Computed values

| Crystal | Space group | Case | Theory | Electronic DOS in a window of about ±0.2 eV centered on the Fermi energy [states/eV per atom] | E_strained − E_unstrained [meV/atom] | Uniaxial stress σ (positive in tension) [GPa] |
|---|---|---|---|---|---|---|
| TiRh5 | Cmmm | +2% uniaxial strain along [001] | r2SCAN-L | 1.129 | 4.315 | 4.689 |